Simulation summary

When CH3CH2O adsorbed on Mo(110) precovered with 2.3 (Cp) per nm² (1.75 nm² cell) is calculated with rev-vdW-DF2, the net Bader charge of the adsorbate is -0.65 e, the adsorption-induced work function change is -0.09 eV and the highest harmonic vibrational frequency of the adsorbate is 3005 cm^-1. When SiH3 adsorbed on Si-terminated PtSi(011) (axes b < a < c) precovered with 3.8 CH3 per nm² (1.58 nm² cell) is calculated with rev-vdW-DF2, the net Bader charge of the adsorbate is 0.05 e, the adsorption-induced work function change is 0.03 eV and the highest harmonic vibrational frequency of the adsorbate is 2139 cm^-1.